{"compound": "Ge(100)-(2×1), with one H on each dimer atom", "system": "etch step (*Ge)GeF3 + H2O(g) → *GeH + GeF3(OH)(g) (H2O breaking the last Ge-Ge back bond; once the site has reacted with 2 HF), 1.28 nm² cell", "method": "transition-state theory on HSE06-D3(BJ)//r2SCAN+rVV10 with a ωB97M-V cluster correction", "remark": "r2SCAN+rVV10 missed its lab check on barriers", "log10 of the rate of crossing the barrier in s⁻¹ (from the gas at 1 Torr, per free site, 25 °C)": -32.8, "log10 of the rate of crossing the barrier in s⁻¹ (from the gas at 1 Torr, per free site, 250 °C)": -17.8, "log10 of the rate of crossing the barrier in s⁻¹ (from the gas at 1 Torr, per free site, 600 °C)": -9.7, "log10 of the rate constant of crossing the barrier in s⁻¹ (from the adsorbed state, 25 °C)": -27.6, "log10 of the rate constant of crossing the barrier in s⁻¹ (from the adsorbed state, 250 °C)": -10.9, "log10 of the rate constant of crossing the barrier in s⁻¹ (from the adsorbed state, 600 °C)": -2.0}
{"compound": "La,Ce-codoped polar orthorhombic (Pca2_1) HfO2 with La on 12.5% and Ce on 6.25% of the cation sites and compensating vacancies on 3.12% of the O sites", "system": "stress-free, one quasi-random Hf26La4Ce2O62 cell", "method": "DFT (LDA)", "remark": "not checked against measurements; the polar phase is strongly distorted", "lattice constant a [Å]": 5.208, "lattice constant b [Å]": 5.105, "lattice constant c [Å]": 5.107}
{"compound": "rocksalt-structured AlN with 16.7% of its cation sites taken by Ca and 16.7% by Ti", "system": "stress-free, one quasi-random Al32Ca8Ti8N48 cell", "method": "r2SCAN+rVV10", "remark": "not checked against measurements", "lattice constant a [Å]": 4.234}
{"compound": "amorphous phase of In-Ga-Zn-O with 3:1:1 cation stoichiometry", "system": "O atom (bonded to 3 In and 1 Zn; 2.93 Å from the defect) at an O vacancy holding two H (charge 0; as two H on metals; the missing O was bonded to 3 In and 1 Ga; nearest metals Ga at 1.8 Å, In at 2.3 Å, In at 2.7 Å, In at 2.7 Å and In at 3.4 Å)", "method": "HSE06 on r2SCAN geometries", "remark": "such values missed their lab check; a learned potential made the glass", "quadrupole coupling C_Q of ¹⁷O [MHz]": 2.01}
{"compound": "non-crystalline In-Zn oxide of metal composition In:Zn = 1:5", "system": "O atom (neighbours Zn at 1.97 Å (which has 4 O), Zn at 1.98 Å (4 O), Zn at 2.00 Å (3 O), In at 2.14 Å (5 O); 3.66 Å from the defect) at an O vacancy (charge 0; the missing O was bonded to 1 In and 3 Zn; nearest metals Zn at 1.6 Å, Zn at 1.7 Å, In at 2.2 Å, Zn at 2.6 Å and Zn at 3.1 Å)", "method": "LAK ΔSCF on r2SCAN geometries", "remark": "not checked against measurements; a learned potential made the glass", "core-level O 1s binding-energy shift (relative to its element's mean in the defect-free film) [eV]": 0.51}
{"compound": "gas-phase reaction GeH3(tBu) → GeH3 + tBu", "method": "a collision-limit estimate on ωB97M-V//PBE0-D3(BJ)", "remark": "not checked against measurements", "log10 of an upper bound on the high-pressure rate constant in s⁻¹ (200 °C)": -12.1, "log10 of an upper bound on the high-pressure rate constant in s⁻¹ (300 °C)": -6.6, "log10 of an upper bound on the high-pressure rate constant in s⁻¹ (400 °C)": -2.8}
{"compound": "c-elemental silicon", "system": "substitutional antimony dopant complexed with an interstitial nitrogen atom (Sb_{Si}–N_{i}), charge +1, Cs symmetry", "method": "PBEsol at r2SCAN's lattice", "mean distance from N to 3 Si neighbours (for the defect's N, 64-site cell, one k-point) [Å]": 1.747}
{"compound": "cyclo[C(C(CH)(CH2))CH(O)CHC(C)CHCH]* → cyclo[C(C(C)(CH2))CH(O)CHC(C)CHCH]* + H* on Ru(0001)", "method": "harmonic transition-state theory on RPBE//rev-vdW-DF2", "log10 of the forward rate constant in s⁻¹ (200 °C)": 8.1, "log10 of the forward rate constant in s⁻¹ (300 °C)": 8.9, "log10 of the forward rate constant in s⁻¹ (400 °C)": 9.5, "log10 of the backward rate constant in s⁻¹ (300 °C, per site at unit coverages)": 7.0}
{"compound": "chlorinated m-HfO2(-111) with 9.2 Cl/nm²", "system": "reaction Hf(tfac)* + Cl* + Htfac(g) → Hf(tfac)2* + HCl(g) (tfac = trifluoroacetylacetonate) at a top Hf atom (originally bonded to 4 O and 3 Cl), 1.31 nm² cell", "method": "ωB97M-V//r2SCAN+rVV10", "remark": "not checked against measurements; includes the strain of a crowded layer; may include a rearrangement of the surface", "reaction energy of the ligand's uptake [eV]": -0.68}
{"compound": "SiF3CH3 adsorbed on the Ir(111) surface", "method": "detailed balance with unit sticking on optB88-vdW//rev-vdW-DF2", "remark": "the same calculation in rev-vdW-DF2 missed its lab check on binding energies", "log10 of the desorption rate constant in s⁻¹ (200 °C)": 11.7, "log10 of the desorption rate constant in s⁻¹ (300 °C)": 12.2, "log10 of the desorption rate constant in s⁻¹ (400 °C)": 12.6}
{"compound": "gas-phase dissociation ReO3(OMe) → ReO3 + OCH3", "method": "B2GP-PLYP-D3(BJ)//ωB97X-D3(BJ)", "remark": "not checked against measurements", "bond dissociation energy at 0 K [eV]": 4.39}
{"compound": "Hf0.5Zr0.5O2:Te (12.5 cat%) in the monoclinic P21/c phase", "system": "stress-free, one quasi-random Hf14Zr14Te4O64 cell", "method": "r2SCAN+rVV10", "mean Born effective charge of Te [e]": 5.54, "mean Born effective charge of Hf [e]": 5.23, "mean Born effective charge of Zr [e]": 5.34, "mean Born effective charge of O [e]": -2.66}
{"compound": "gas-phase reaction AlH2(nPr) → AlH3 + propene", "method": "transition-state theory on ωB97M-V//PBE0-D3(BJ)", "remark": "not checked against measurements; the saddle lies below the separated products", "log10 of the high-pressure rate constant in s⁻¹ (200 °C)": 0.5, "log10 of the high-pressure rate constant in s⁻¹ (300 °C)": 2.6, "log10 of the high-pressure rate constant in s⁻¹ (400 °C)": 4.1}
{"compound": "amorphous phase of In-Ga-Zn-O with 1:2:1 cation stoichiometry", "system": "O atom (bonded to 1 In and 2 Ga at 1.81 to 2.19 Å), defect-free, quenched sample 3", "method": "r2SCAN with semicore states", "remark": "such values missed their lab check; a learned potential made the glass", "quadrupole coupling C_Q of ¹⁷O [MHz]": 5.60}
{"compound": "amorphous SiO2 with 4.1 OH per nm²", "system": "reaction [C4H11O2Si]* + Ru(tmm)(CO)3 → [C4H11O2Si]Ru(tmm)(CO)2* + CO (Ru(tmm)(CO)3 = tricarbonyl(trimethylenemethane)ruthenium) at a full inhibitor layer of butyltrihydroxysilane (bound by Si(nBu)(OH)3 + H* → SiC4H11O2* + H2O; 2.8 per nm²), 1.45 nm² cell", "method": "ωB97M-V//r2SCAN+rVV10", "remark": "not checked against measurements; one patch of a glass that a learned potential made; the slab has a lower form", "reaction energy (from the separated reactants to the adsorbed products) [eV]": 0.33}
{"compound": "2H-WS2", "space_group": "P63/mmc", "system": "Zr on W's site, with the pure elements as reservoirs", "method": "rev-vdW-DF2 with HSE06 band edges", "remark": "not checked against measurements", "formation energy with Fermi level in mid gap [eV]": -1.36, "most stable charge with Fermi level in mid gap [e]": -2}
{"compound": "wurtzite aluminium nitride", "space_group": "P6_3mc", "system": "substitutional phosphorus impurity at the aluminum site (PAl), charge 0", "method": "DFT-r2SCAN", "remark": "such values missed their lab check", "initial-state N 1s binding-energy shift from the perfect crystal (mean over 3 atoms 1.8 Å from the defect's centre) [eV]": 1.20, "initial-state N 1s binding-energy shift from the perfect crystal (one atom 2.8 Å from the defect's centre) [eV]": -1.62, "initial-state N 1s binding-energy shift from the perfect crystal (one atom 3.1 Å from the defect's centre) [eV]": 0.01, "initial-state N 1s binding-energy shift from the perfect crystal (mean over 3 atoms 5.0 Å from the defect's centre) [eV]": -0.66}
{"compound": "gas-phase dissociative electron attachment e⁻ + V(NEtMe)2 → V(NEtMe)⁻ + NEtMe", "method": "ωB97M-V//ωB97X-D3(BJ)", "remark": "not checked against measurements", "thermochemical threshold energy at 0 K [eV]": 2.63}
{"compound": "second intermediate in the aqueous cleavage of the Si-O bond of Si(OSiH3)(OH)2-OSiH3 (a cluster model of SiO2) by acid hydrolysis with H3O⁺", "system": "3 further explicit waters, etchant at 1 mol/L, associative path; at this point: adduct", "method": "ωB97M-V/SMD//B3LYP-D4", "Si-O Wiberg bond order (bond to the leaving group)": 0.38, "intrinsic atomic orbital charge on the central Si [e]": 1.89, "intrinsic atomic orbital charge on the leaving O [e]": -0.84}
{"compound": "one Ca atom on free-standing monolayer 1H-MoS2 with a vacancy of one Mo and all its six S neighbours", "method": "RPBE on r2SCAN+rVV10 geometries", "remark": "the same calculation in r2SCAN+rVV10 missed its lab check; the empty opening is metastable", "binding energy (at its deepest site, against the free atom, positive if bound) [eV]": 4.64, "energy relative to the free atom (at the transition state for passing through) [eV]": -3.80, "energy relative to an adatom on the pristine sheet (at its deepest site) [eV]": -3.89, "energy relative to an adatom on the pristine sheet (at the transition state for passing through) [eV]": -3.05}
{"compound": "SiMe3(OMe) adsorbed on bare Cu2O(111)", "system": "coverage 0.81 per nm², intact", "method": "ωB97M-V//r2SCAN+rVV10", "remark": "not checked against measurements", "adsorption energy (negative if bound) [eV]": -1.38}
{"compound": "Co(acac)2 adsorbed on Si-terminated CoSi2(111)", "system": "acac: acetylacetonate", "method": "r2SCAN+rVV10//rev-vdW-DF2", "remark": "the same calculation in rev-vdW-DF2 missed its lab check on binding energies; may be bound too weakly, as this method favours another spin", "harmonic free energy of adsorption at 10 Pa (200 °C) [eV]": -0.52, "harmonic free energy of adsorption at 10 Pa (300 °C) [eV]": -0.17, "harmonic free energy of adsorption at 10 Pa (400 °C) [eV]": 0.17}
{"compound": "carbon-doped oxide (SiCOH) with two CH3 for every three Si (amorphous Si27C18O45H54 model)", "system": "reaction Si-CH3 + NH3 → Si-NH2 + CH4 of one molecule with one Si-CH3 bond, at one 1.83 Å bond picked for a low transition state, with the attacked Si bonded to 3 O and 1 C, and the leaving C to 3 H and 1 Si at angles of 110°, 110° and 112° to the bond, before the molecule comes", "method": "r2SCAN+rVV10", "remark": "the glass is a bond-switching model", "Bader charge of the attacked Si [e]": 3.15, "Bader charge of the leaving C [e]": -0.79}
{"compound": "β-trisilicon tetranitride", "space_group": "P6_3/m", "system": "substitutional scandium impurity at the silicon site (ScSi), charge -1, no free-carrier scattering, 1e20 defects/cm³, averaged over directions", "method": "PBEsol (partly with r2SCAN force constants) + T-matrix and Boltzmann transport", "remark": "the same calculation in r2SCAN missed its lab check on dopants that give free carriers; the defect's scattering is probably a little low; this method makes the pure crystal's conductivity far too high", "lattice thermal conductivity at 200 K [W/(m K)]": 92.6, "lattice thermal conductivity at 400 K [W/(m K)]": 53.9, "lattice thermal conductivity at 600 K [W/(m K)]": 39.2}
{"compound": "gaseous BeMe", "system": "name: methylberyllium", "method": "r2SCAN-D4//ωB97X-D3(BJ)", "remark": "not checked against measurements", "vertical ionization energy [eV]": 7.94, "adiabatic ionization energy [eV]": 7.93, "vertical electron affinity [eV]": 0.37, "adiabatic electron affinity [eV]": 0.41, "anion vertical detachment energy [eV]": 0.41}
{"compound": "wurtzite ZnO with Mg on 50% of the cation sites, with the dopants filling whole columns along c", "system": "stress-free, Zn24Mg24O48 cell, single domain", "method": "r2SCAN+rVV10", "remark": "this method missed its lab check", "piezoelectric constant d33 [pm/V]": 16.9, "piezoelectric constant d31 [pm/V]": -7.5, "piezoelectric constant d15 [pm/V]": -10.1, "piezoelectric constant d33,f of a clamped film (along c) [pm/V]": 8.20}
{"compound": "YB2C2", "space_group": "P4/mbm", "system": "r2SCAN structure", "method": "LAK + Boltzmann transport with a constant mean free path", "remark": "the same calculation in r2SCAN missed its lab check", "apparent carrier density from the size of the mean Hall coefficient at 295 K [×10²² cm⁻³]": 2.36, "Hall mobility at 295 K per nm of mean free path [cm²/(V s)]": 1.78}
{"compound": "3.0×10²¹ cm⁻³ Sb-doped SiC (polytype 4H, P63mc, Si-site dopant fraction 6.25%)", "system": "periodic array of neutral dopants, site beside 4 C (quasi-cubic), at the undoped r2SCAN lattice, site symmetry 3m, no spin-orbit coupling", "method": "TASK on r2SCAN geometries", "remark": "the same calculation in HSE06 missed its lab check; another form is close in energy, and other methods may prefer it", "optical effective mass of the electrons [m_e]": 0.510, "unscreened plasma energy [eV]": 2.86}
{"compound": "nickel monoaluminide", "space_group": "Pm-3m", "system": "interstitial phosphorus atom (P_{i}), most stable site, P taken from PH3 with release of H2", "method": "r2SCAN+rVV10 on rescaled r2SCAN geometries", "remark": "not checked against measurements", "solution energy (without zero-point energy) [eV]": 4.18, "solution energy (with zero-point energy from r2SCAN) [eV]": 4.02}
{"compound": "the (314) twin boundary in C11b WSi2", "method": "RPBE", "remark": "not checked against measurements", "grain boundary energy [J/m²]": 1.881}
{"compound": "gaseous TaOCl3", "system": "name: trichlorooxotantalum", "method": "ωB97M-V//ωB97X-D3(BJ)", "change in the cation's energy on relaxing from the neutral's geometry [eV]": -0.62, "change in the anion's energy on relaxing from the neutral's geometry [eV]": -0.46}
{"compound": "bare Mo(110)", "system": "reaction Mo(CO)6 → Mo(CO)5* + CO* at a full inhibitor layer of butanoic acid (bound by nPrCOOH → C4H7O* + O* + ½ H2; 3.9 per nm²), less one molecule per cell,, 1.54 nm² cell, gas at 10 Pa", "method": "transition-state theory on r2SCAN+rVV10", "remark": "not checked against measurements; a higher saddle may lie on the way; from a constrained structure, not a true saddle; the product can fall back, so it assumes a further step that takes 1 s; with estimated vibrations", "log10 of the net rate per site in s⁻¹, ignoring competing reactions (150 °C)": 2.6, "log10 of the net rate per site in s⁻¹, ignoring competing reactions (250 °C)": -0.8, "log10 of the net rate per site in s⁻¹, ignoring competing reactions (350 °C)": -3.1}